DFT results

[PBEsol] V2TiMoO8 (Immm), N substituting for O (next to 1 Mo, 1 Ti and 1 V), 1 in 24: density of states within about 0.4 eV of the Fermi level = 0.505 states/eV per atom, spin polarisation near the Fermi level = 49.13 %, net spin moment of the cell = 9.788 μB, largest spin moment on one atom = 1.100 μB
[SOGGA11] tetragonal PtNi₄ (I4/m, #87), neutral Ni vacancy (V_Ni), supercell of 30 atoms: density of states within about 0.4 eV of the Fermi level = 1.606 states/eV per atom, spin polarisation near the Fermi level = -48.88 %, net spin moment of the cell = 16.54 μB, largest spin moment on one atom = 0.693 μB
[HSE06] HfGa2-type TiAl₂, W-on-Al substitution (W_Al) (next to 8 Al and 4 Ti), sublattice concentration 1/16: density of states within about 0.4 eV of the Fermi level = 0.357 states/eV per atom
[r2SCAN+D3(BJ)-ATM] hexagonal Nb₂Cu₃Al (P6₃/mmc, #194): density of states within about 0.4 eV of the Fermi level = 0.779 states/eV per atom, spin polarisation near the Fermi level = -41.61 %, largest spin moment on one atom = 0.630 μB
[r2SCAN+rVV10] trigonal ZrNb₂MoS₈ (P3m1, #156), neutral Mo-on-S antisite (Mo_S) (site 4 of 8), supercell of 36 atoms (remark: doubtful: a label or description may not fit the structure that was computed): density of states within about 0.4 eV of the Fermi level = 0.339 states/eV per atom, spin polarisation near the Fermi level = 21.17 %, net spin moment of the cell = 1.611 μB, largest spin moment on one atom = 1.861 μB
[revTPSS] MoSiC2 (R3m), neutral Si vacancy, 28-atom cell (remark: doubtful: the average over energy may be far from the value at the Fermi level itself, and can even change the other way): density of states within about 0.4 eV of the Fermi level = 0.391 states/eV per atom
[r2SCAN] orthorhombic Ca₂Cu₃Zn (Fmmm, #69): density of states within about 0.4 eV of the Fermi level = 0.433 states/eV per atom
[PBEsol] rhombohedral La₃Y₅S₈ (R3̄m, #166), Se-on-S substitution (Se_S) (next to 2 La and 4 Y), sublattice concentration 1/16: density of states within about 0.4 eV of the Fermi level = 0.482 states/eV per atom
[HSE06] hexagonal Sc₄InN₃ (P6₃/mmc, #194), neutral native Sc interstitial (Scᵢ), supercell of 48 atoms: density of states within about 0.4 eV of the Fermi level = 0.240 states/eV per atom
[r2SCAN] cubic TiMnCo₄ (F4̄3m, #216), Ru-on-Co substitution (Ru_Co), sublattice concentration 1/16 (remark: doubtful): density of states within about 0.4 eV of the Fermi level = 0.860 states/eV per atom, spin polarisation near the Fermi level = -52.82 %, net spin moment of the cell = 36.73 μB, largest spin moment on one atom = 3.806 μB
[PBEsol] cubic SrHf₁₅C₁₆ (Im3̄m, #229): density of states within about 0.4 eV of the Fermi level = 0.219 states/eV per atom
[r2SCAN+D3(BJ)] As8Se3 (R-3m), Br substituting for Se (6-fold site), 1 in 12 (remark: doubtful: this method may have relaxed the cell to another structure than the given one): density of states within about 0.4 eV of the Fermi level = 0.129 states/eV per atom
[MS-B86bl] monoclinic Zr₃PtRhPdAlIn₂ (Pm, #6): density of states within about 0.4 eV of the Fermi level = 0.381 states/eV per atom
[r2SCAN] tetragonal Ru₄Ir₅ (I4/mmm, #139), neutral Ir vacancy (V_Ir) (next to 6 Ir and 6 Ru), supercell of 27 atoms: density of states within about 0.4 eV of the Fermi level = 0.953 states/eV per atom
[PBEsol] tetragonal V₃W (P4/mmm, #123), neutral vanadium-on-W antisite, supercell of 32 atoms: density of states within about 0.4 eV of the Fermi level = 1.351 states/eV per atom
[HSE06] cubic La₆In₂CO (Fm3̄m, #225), N-on-C substitution (N_C), sublattice concentration 1/4: density of states within about 0.4 eV of the Fermi level = 0.402 states/eV per atom
[SOGGA] rhombohedral Cu₂ZnO₄ (R3m, #160), Ga-on-Zn substitution (Ga_Zn) (6-fold site), sublattice concentration 1/4: density of states within about 0.4 eV of the Fermi level = 0.769 states/eV per atom
[v2-sregTM] triclinic PdNF (P1̄, #2): density of states within about 0.4 eV of the Fermi level = 0.280 states/eV per atom
[LDA] 2H-niobium diselenide, W-on-Nb substitution (W_Nb), sublattice concentration 1/8: density of states within about 0.4 eV of the Fermi level = 0.670 states/eV per atom
[r2SCAN+SOC] hP12-tungsten diboride, Bi-on-W substitution (Bi_W), sublattice concentration 1/16: density of states within about 0.4 eV of the Fermi level = 0.274 states/eV per atom
[r2SCAN] orthorhombic SrIr₂In₂ (Fmmm, #69): density of states within about 0.4 eV of the Fermi level = 0.486 states/eV per atom
[r2SCAN] Y6SbP2Se3 (P-1), Cl substituting for P, 1 in 6: density of states within about 0.4 eV of the Fermi level = 0.350 states/eV per atom
[LDA] hexagonal Sc₅As₃ (P6₃/mcm, #193), neutral Sc vacancy (V_Sc) (8-fold site), supercell of 48 atoms: density of states within about 0.4 eV of the Fermi level = 0.772 states/eV per atom
[optB86b-vdW] trigonal AuCuIn₂Sn₄ (P3m1, #156), neutral Cu-on-Sn antisite (Cu_Sn) (next to 3 Au and 3 In), supercell of 32 atoms: density of states within about 0.4 eV of the Fermi level = 0.468 states/eV per atom
[vdW-DF] 211 MAX phase Ti₂AlC, Mn-on-Al substitution (Mn_Al), 25% Mn doping: density of states within about 0.4 eV of the Fermi level = 0.521 states/eV per atom, spin polarisation near the Fermi level = 1.09 %, net spin moment of the cell = 2.762 μB, largest spin moment on one atom = 3.260 μB
[vdW-DF2] cubic Pt₇Sn (Fm3̄m, #225), Sb-on-Sn substitution (Sb_Sn), sublattice concentration 1/4: density of states within about 0.4 eV of the Fermi level = 1.156 states/eV per atom
[r2SCAN] rhombohedral potassium hexafluoroplatinate(V) (R3̄m, #166): density of states within about 0.4 eV of the Fermi level = 0.901 states/eV per atom
[v2-sregTM] RuCoNi2 (P-6m2): density of states within about 0.4 eV of the Fermi level = 1.272 states/eV per atom, spin polarisation near the Fermi level = -32.27 %, largest spin moment on one atom = 1.858 μB
[r2SCAN] LaAl4 (Immm), Hf substituting for La, 1 in 5: density of states within about 0.4 eV of the Fermi level = 0.479 states/eV per atom
[r2SCAN] PtIn2 (Fm-3m), Pb substituting for Pt, 1 in 8: density of states within about 0.4 eV of the Fermi level = 0.353 states/eV per atom
[r2SCAN] hexagonal Au₃Cu₂Zn₃ (P6̄2m, #189), Ga-on-Au substitution (Ga_Au), sublattice concentration 1/9: density of states within about 0.4 eV of the Fermi level = 0.266 states/eV per atom
[MS-PBEl] triclinic ordered Mn₂Zr₀.₅Ti₀.₅Se₄ (P1̄, #2): density of states within about 0.4 eV of the Fermi level = 0.309 states/eV per atom, spin polarisation near the Fermi level = 73.02 %, largest spin moment on one atom = 4.327 μB